Calculated properties

crystal; symmetry; theory; result
Ti₅CrFe₄; P4/mmm; r2SCAN; "interband ε2 (0.5 eV) 33; interband ε2 (0.75 eV) 21; interband ε2 (1 eV) 20; interband ε2 (1.25 eV) 23; interband ε2 (1.5 eV) 24; interband ε2 (2 eV) 34"
Mg₂Ir; Cmcm; r2SCAN; "interband ε2 (3 eV) 12; interband ε2 (5 eV) 6.6"
Y₂Pd₂In₃; C2/m; r2SCAN; "interband ε2 (3 eV) 10; interband ε2 (5 eV) 7.2"
Pd2GeSb; Pmc21; r2SCAN; "interband ε2 (3 eV) 12; interband ε2 (5 eV) 7.9"
V₂Ru₅P; Pbam; r2SCAN; "interband ε2 (3 eV) 34; interband ε2 (5 eV) 12"
LaNiAs₂; P4/nmm; r2SCAN; "interband ε2 (0.5 eV) 96; interband ε2 (0.75 eV) 50; interband ε2 (1 eV) 21; interband ε2 (1.25 eV) 9.9; interband ε2 (1.5 eV) 9.0; interband ε2 (2 eV) 12"
Rh6Be5As; Cmmm; r2SCAN; "interband ε2 (3 eV) 15; interband ε2 (5 eV) 6.2"
CaPtZnGe₂; I4̄m2; r2SCAN; "interband ε2 (3 eV) 17; interband ε2 (5 eV) 7.2"
GdTiGe; P4/nmm; r2SCAN; "interband ε2 (0.5 eV) 23; interband ε2 (0.75 eV) 26; interband ε2 (1 eV) 18; interband ε2 (1.25 eV) 18; interband ε2 (1.5 eV) 17; interband ε2 (2 eV) 16"
La₁₀Bi₃Te₃; P6̄2m; r2SCAN+rVV10; "interband ε2 (0.5 eV) 39; interband ε2 (0.75 eV) 33; interband ε2 (1 eV) 29; interband ε2 (1.25 eV) 21; interband ε2 (1.5 eV) 16; interband ε2 (2 eV) 7.8"
Sr₂NiPt₃Ge₄; P4̄m2; r2SCAN; "interband ε2 (3 eV) 6.5; interband ε2 (5 eV) 5.9"
BaZr₅N₇; Cmcm; r2SCAN; "interband ε2 (0.5 eV) 10; interband ε2 (0.75 eV) 11; interband ε2 (1 eV) 12; interband ε2 (1.25 eV) 2.9; interband ε2 (1.5 eV) 1.5; interband ε2 (2 eV) 0.95"
InNb₆S₈; P3̄; r2SCAN; "interband ε2 (0.5 eV) 2.1; interband ε2 (0.75 eV) 2.6; interband ε2 (1 eV) 3.8; interband ε2 (1.25 eV) 11; interband ε2 (1.5 eV) 18; interband ε2 (2 eV) 13"
Hf₂Rh₄Pd₂B; I4/mmm; r2SCAN; "interband ε2 (3 eV) 23; interband ε2 (5 eV) 10"
YNiRh₂Ga₄; R3̄m; r2SCAN; "interband ε2 (0.5 eV) 60; interband ε2 (0.75 eV) 59; interband ε2 (1 eV) 35; interband ε2 (1.25 eV) 26; interband ε2 (1.5 eV) 17; interband ε2 (2 eV) 14"
Ag₃S₂Br₂; C2/m; r2SCAN; "interband ε2 (0.5 eV) 11; interband ε2 (0.75 eV) 6.5; interband ε2 (1 eV) 4.0; interband ε2 (1.25 eV) 4.8; interband ε2 (1.5 eV) 5.6; interband ε2 (2 eV) 1.2"
Hf₂SnB; P6₃/mmc; r2SCAN; "interband ε2 (3 eV) 15; interband ε2 (5 eV) 11"
TiNbMo₂; P4/mmm; r2SCAN; "interband ε2 (3 eV) 19; interband ε2 (5 eV) 16"
Mg₁₅Zr; P6̄m2; r2SCAN; "interband ε2 (3 eV) 6.1; interband ε2 (5 eV) 1.1"
Mg₁₄ZnAlO₁₆; Pmmm; r2SCAN; "interband ε2 (3 eV) 0.21; interband ε2 (5 eV) 0.03"
YPdAl; Pnma; r2SCAN; "interband ε2 (0.5 eV) 49; interband ε2 (0.75 eV) 38; interband ε2 (1 eV) 38; interband ε2 (1.25 eV) 35; interband ε2 (1.5 eV) 25; interband ε2 (2 eV) 18"
La₃Au₂; P4/mbm; r2SCAN; "interband ε2 (0.5 eV) 105; interband ε2 (0.75 eV) 77; interband ε2 (1 eV) 51; interband ε2 (1.25 eV) 34; interband ε2 (1.5 eV) 23; interband ε2 (2 eV) 14"
MgPd₅Si₂; Immm; r2SCAN; "interband ε2 (3 eV) 9.1; interband ε2 (5 eV) 5.8"
HfPtSi2; Cmcm; r2SCAN; "interband ε2 (0.5 eV) 60; interband ε2 (0.75 eV) 44; interband ε2 (1 eV) 33; interband ε2 (1.25 eV) 31; interband ε2 (1.5 eV) 27; interband ε2 (2 eV) 23"
Ni3AuN; Pmmm; r2SCAN; "interband ε2 (0.5 eV) 40; interband ε2 (0.75 eV) 54; interband ε2 (1 eV) 46; interband ε2 (1.25 eV) 34; interband ε2 (1.5 eV) 27; interband ε2 (2 eV) 18"
YPtAuZn; R3m; r2SCAN; "interband ε2 (3 eV) 9.0; interband ε2 (5 eV) 5.6"
La₂ZrRh₄As₃; P4̄m2; r2SCAN; "interband ε2 (3 eV) 17; interband ε2 (5 eV) 9.5"
SrNi4Bi12; Im-3; r2SCAN+rVV10; "interband ε2 (0.5 eV) 100; interband ε2 (0.75 eV) 55; interband ε2 (1 eV) 47; interband ε2 (1.25 eV) 48; interband ε2 (1.5 eV) 36; interband ε2 (2 eV) 24"
Y4CO2N; I4/mmm; r2SCAN; "interband ε2 (3 eV) 4.4; interband ε2 (5 eV) 3.3"
MgNiIn₄; Cmcm; r2SCAN; "interband ε2 (0.5 eV) 90; interband ε2 (0.75 eV) 81; interband ε2 (1 eV) 60; interband ε2 (1.25 eV) 47; interband ε2 (1.5 eV) 43; interband ε2 (2 eV) 30"
La₃Ni₄Sn₄; Immm; r2SCAN; "interband ε2 (0.5 eV) 61; interband ε2 (0.75 eV) 40; interband ε2 (1 eV) 23; interband ε2 (1.25 eV) 18; interband ε2 (1.5 eV) 17; interband ε2 (2 eV) 11"
TaNb₆Ir; Cmmm; r2SCAN; "interband ε2 (3 eV) 18; interband ε2 (5 eV) 17"